Computed values

Formula & Space group & Method & Remark & Energy difference ΔE with respect to the F-43m ordered configuration [meV atom⁻¹] \\
\hline
ScTiRu$_{6}$B & #129 & LAK & doubtful: it includes the strain energy of another functional's geometry & -16.51 \\
ordered Sn$_{0.5}$Si$_{0.5}$O$_{2}$ & #51 & PBEsol+D3(BJ) & doubtful: it includes the strain energy of another functional's geometry & 21.65 \\
TaIrGe & #111 & HSE & doubtful: it includes the strain energy of another functional's geometry & 261.8 \\
TaNbWMo & #215 & rev-vdW-DF2 & doubtful: it includes the strain energy of another functional's geometry & -1.954 \\
HfCoPdIn & #131 & MACE-MPA-0 (machine-learned potential) & - & -4.580 \\
MgScRhPt & P4/nmm & HSE & doubtful: it includes the strain energy of another functional's geometry & -8.698 \\
AgSnBi & #215 & r²SCAN & doubtful & -4.676 \\
ZrIrAs & #131 & RPA@r2SCAN & - & 399.3 \\
BaSrHgGe & P-43m & DFT-LDA & doubtful: it includes the strain energy of another functional's geometry & 56.11 \\
ThRhAs & #111 & GGA-PBEsol & - & 388.8 \\
LiNbIrAl & #111 & HISS & doubtful: it includes the strain energy of another functional's geometry & 138.1 \\
MgZrRuRh & #111 & HSE & doubtful: it includes the strain energy of another functional's geometry & 15.69 \\
CaHF & #93 & PET-OMat-S (machine-learned potential) & - & -14.75 \\